Relaxed structures from a DFT study of the etch step (*Ge)(*GeH)2GeH + F(g) → (*Ge)(*GeH)2Ge• + HF(g) (F• taking H) on Ge(110), with one H on each top Ge atom

They can include metastable forms and reference structures, such as a clean host or a free molecule. Learned potentials proposed many of the starting structures, and made any amorphous part.

A slab (Ge60H24), relaxed in r2SCAN+rVV10 with the first 24 atoms held:
84
Lattice="11.9997 0 0 0 11.3135 0 0 0 25" pbc="T T F"
H 2 0.518 6
H 6 0.518 6
H 10 0.518 6
H 0 3.724 6
H 4 3.724 6
H 8 3.724 6
H 2 6.175 6
H 6 6.175 6
H 10 6.175 6
H 0 9.381 6
H 4 9.381 6
H 8 9.381 6
Ge 2 1.414 7.253
Ge 6 1.414 7.253
Ge 10 1.414 7.253
Ge 0 2.828 7.253
Ge 4 2.828 7.253
Ge 8 2.828 7.253
Ge 2 7.071 7.253
Ge 6 7.071 7.253
Ge 10 7.071 7.253
Ge 0 8.485 7.253
Ge 4 8.485 7.253
Ge 8 8.485 7.253
Ge 2 -0.001 9.233
Ge 6 -0.001 9.233
Ge 10 -0.001 9.233
Ge 0 4.244 9.233
Ge 4 4.243 9.233
Ge 8 4.243 9.233
Ge 2 5.656 9.233
Ge 6 5.656 9.233
Ge 10 5.656 9.233
Ge 0 9.9 9.233
Ge 4 9.9 9.233
Ge 8 9.9 9.233
Ge 2 1.414 11.225
Ge 6 1.413 11.225
Ge 9.999 1.414 11.225
Ge 0 2.829 11.225
Ge 4 2.829 11.225
Ge 8 2.829 11.225
Ge 2 7.071 11.225
Ge 6 7.07 11.226
Ge 9.999 7.07 11.225
Ge 0 8.485 11.224
Ge 4 8.486 11.225
Ge 8 8.486 11.225
Ge 2 -0.001 13.217
Ge 6 -0.001 13.219
Ge 10 -0.001 13.218
Ge -0.001 4.242 13.218
Ge 4 4.243 13.219
Ge 7.999 4.243 13.219
Ge 1.999 5.656 13.218
Ge 6 5.657 13.219
Ge 10 5.656 13.218
Ge 0 9.9 13.217
Ge 4 9.9 13.218
Ge 8 9.899 13.218
Ge 2 1.428 15.189
Ge 6 1.429 15.19
Ge 10 1.428 15.191
Ge 0 2.811 15.189
Ge 4 2.812 15.19
Ge 8 2.812 15.19
Ge 1.999 7.086 15.189
Ge 6.001 7.085 15.192
Ge 10 7.087 15.189
Ge 0 8.471 15.19
Ge 4.001 8.468 15.189
Ge 8 8.47 15.191
H 2.001 0.531 16.442
H 6.001 0.533 16.444
H 10 0.531 16.444
H 0.001 3.707 16.442
H 4 3.708 16.444
H 8.001 3.708 16.444
H 1.998 6.191 16.443
H 6.002 6.188 16.445
H 10 6.191 16.443
H -0.001 9.367 16.443
H 4 9.364 16.443
H 8 9.367 16.444

A slab (FGe60H24, net moment 1 μB), relaxed in r2SCAN+rVV10 with the first 24 atoms held:
85
Lattice="11.9997 0 0 0 11.3135 0 0 0 25" pbc="T T F"
H 2 0.518 6
H 6 0.518 6
H 10 0.518 6
H 0 3.724 6
H 4 3.724 6
H 8 3.724 6
H 2 6.175 6
H 6 6.175 6
H 10 6.175 6
H 0 9.381 6
H 4 9.381 6
H 8 9.381 6
Ge 2 1.414 7.253
Ge 6 1.414 7.253
Ge 10 1.414 7.253
Ge 0 2.828 7.253
Ge 4 2.828 7.253
Ge 8 2.828 7.253
Ge 2 7.071 7.253
Ge 6 7.071 7.253
Ge 10 7.071 7.253
Ge 0 8.485 7.253
Ge 4 8.485 7.253
Ge 8 8.485 7.253
Ge 6.003 -0.001 9.24
Ge 4.004 4.24 9.233
Ge 7.997 4.244 9.231
Ge 11.996 4.243 9.233
Ge 2.002 5.652 9.224
Ge 5.998 5.662 9.238
Ge 9.997 5.659 9.232
Ge 0.001 9.906 9.228
Ge 4.003 9.898 9.245
Ge 7.996 9.896 9.237
Ge 2.004 11.308 9.229
Ge 9.995 11.309 9.23
Ge 2.005 1.405 11.219
Ge 9.987 1.399 11.229
Ge 4.014 2.807 11.21
Ge 7.998 2.828 11.219
Ge 11.997 2.804 11.207
Ge 1.996 7.079 11.2
Ge 5.999 7.083 11.231
Ge 10.003 7.089 11.212
Ge 0.001 8.501 11.221
Ge 7.997 8.501 11.245
Ge 6.01 1.392 11.25
Ge 3.999 8.493 11.256
Ge 2.007 5.604 13.133
Ge 1.985 0.016 13.231
Ge 4.01 4.221 13.19
Ge 11.985 4.212 13.198
Ge 8.015 4.272 13.186
Ge 5.993 5.655 13.207
Ge 10.022 5.664 13.184
Ge 11.99 9.911 13.22
Ge 9.981 11.311 13.236
Ge 5.999 0.021 13.291
Ge 3.977 9.917 13.26
Ge 7.981 9.886 13.267
Ge 1.965 7.009 15.083
Ge 2.013 1.449 15.199
Ge 6.033 1.514 15.235
Ge 9.991 1.454 15.19
Ge 0.004 2.817 15.194
Ge 4.004 2.847 15.192
Ge 8.026 2.886 15.166
Ge 6.014 7.006 15.232
Ge 10.023 7.054 15.169
Ge 8.014 8.425 15.227
Ge 0.023 8.455 15.168
Ge 4.297 8.733 15.386
F 5.469 9.942 16.062
H 2.016 0.546 16.446
H 11.995 3.737 16.428
H 3.959 3.78 16.417
H 8.067 3.797 16.408
H 10.07 6.14 16.408
H 2.056 6.187 16.39
H 0.058 9.311 16.447
H 9.969 0.571 16.452
H 6.018 6.075 16.457
H 8.076 9.286 16.495
H 6.098 0.77 16.566
H 3.323 8.864 16.576

A slab (Ge60H23, net moment 1 μB), relaxed in r2SCAN+rVV10 with the first 24 atoms held:
83
Lattice="11.9997 0 0 0 11.3135 0 0 0 25" pbc="T T F"
H 2 0.518 6
H 6 0.518 6
H 10 0.518 6
H 0 3.724 6
H 4 3.724 6
H 8 3.724 6
H 2 6.175 6
H 6 6.175 6
H 10 6.175 6
H 0 9.381 6
H 4 9.381 6
H 8 9.381 6
Ge 2 1.414 7.253
Ge 6 1.414 7.253
Ge 10 1.414 7.253
Ge 0 2.828 7.253
Ge 4 2.828 7.253
Ge 8 2.828 7.253
Ge 2 7.071 7.253
Ge 6 7.071 7.253
Ge 10 7.071 7.253
Ge 0 8.485 7.253
Ge 4 8.485 7.253
Ge 8 8.485 7.253
Ge 2 0.001 9.234
Ge 10 0.001 9.234
Ge 0 4.244 9.233
Ge 4 4.244 9.233
Ge 8 4.244 9.233
Ge 1.999 5.657 9.234
Ge 6 5.656 9.235
Ge 10 5.657 9.234
Ge 0 9.901 9.233
Ge 4 9.9 9.233
Ge 8 9.9 9.233
Ge 6 11.311 9.233
Ge 1.999 1.414 11.227
Ge 6 1.419 11.225
Ge 10.001 1.414 11.227
Ge 0 2.831 11.226
Ge 3.999 2.83 11.228
Ge 8 2.83 11.228
Ge 2.001 7.072 11.225
Ge 6 7.071 11.226
Ge 9.999 7.072 11.225
Ge 0 8.489 11.227
Ge 4 8.488 11.226
Ge 8 8.488 11.226
Ge 2 0.002 13.221
Ge 6 0.005 13.237
Ge 9.999 0.002 13.221
Ge 0 4.247 13.218
Ge 4.001 4.245 13.218
Ge 7.998 4.245 13.218
Ge 1.997 5.662 13.222
Ge 6 5.657 13.223
Ge 10.002 5.662 13.222
Ge 0 9.903 13.22
Ge 4.001 9.903 13.218
Ge 7.999 9.903 13.218
Ge 1.998 1.434 15.191
Ge 6 1.415 15.226
Ge 10.002 1.434 15.191
Ge 0 2.819 15.189
Ge 4.005 2.807 15.203
Ge 7.994 2.807 15.203
Ge 2 7.091 15.194
Ge 6 7.091 15.192
Ge 10 7.091 15.194
Ge 0 8.475 15.193
Ge 4 8.475 15.189
Ge 8 8.474 15.189
H 1.985 0.537 16.443
H 10.015 0.537 16.443
H 0 3.716 16.442
H 3.984 3.721 16.443
H 8.015 3.721 16.443
H 1.998 6.194 16.447
H 6 6.194 16.445
H 10.001 6.194 16.447
H 0 9.372 16.445
H 4.004 9.378 16.438
H 7.996 9.378 16.437
